When tetragonal Al2 As1 Sb1 (I-42d) is calculated with HSE06 with spin-orbit coupling where it matters, averaged at 300 K, over all directions, the direction-averaged hole mass from HSE06 is 0.51 m₀.
When orthorhombic S1 Se1 Tl2 (Fmmm) is calculated with evGW0, the calculated band gap is 1.05 eV.
We ran r2SCAN+rVV10 on the (010) surface of Na2CdS2 (Ibam) and found that its γ<sub>surf</sub> is 0.42 J/m².
We ran DFT-r2SCAN on the (11-1) face of monoclinic Mg1 P2 (C2/c) and found that its γ<sub>surf</sub> is 0.59 J/m².
We ran r2SCAN+U on trigonal Mn1 O6 Sb2 (P321) and found that its shear modulus of elasticity is 71 GPa and its Young modulus is 186 GPa.
We ran r2SCAN+rVV10 on orthorhombic Co1 Ga3 Sm2 (Pmm2) and found that its average volume per atom is 20.4 Å³ per atom.
We ran r2SCAN+U+rVV10 on α-MoCl<sub>5</sub> and found that its magnetic moment is 0.17 μB per atom.
We ran DFT (LDA) on Zr6FeBi2 (P-62m) and found that its volumetric mass density is 9.03 g cm⁻³, its decomposition energy ΔE<sub>d</sub> (compound minus competing phases) is -43 meV per atom and its total DOS at the Fermi energy is 1.03 per eV per atom.
When B3 BeTe is calculated with DFT-r2SCAN, the volumetric mass density is 5.01 g cm⁻³, the decomposition energy ΔE<sub>d</sub> (compound minus competing phases) is -465 meV per atom and the cohesive energy is 3.50 eV/atom. As measured, it has a density of 5.1 g/cm³ (zincblende) and a cohesive energy of 661 kJ/mol, or 3.43 eV per atom (heats of formation).
We ran r2SCAN+rVV10 on rhombohedral F6 Ni1 V1 (R-3) and found that its E<sub>f</sub> is -2.85 eV/atom.
We ran DFT-r2SCAN on the (011) face of triclinic Al15 O48 Si1 Y16 (P-1) and found that its γ<sub>surf</sub> is 1.54 J/m².
When the (10-12) face of trigonal Ba5 Cr5 O14 (P-3m1) is calculated with DFT-r2SCAN, the γ<sub>surf</sub> is 0.87 J/m².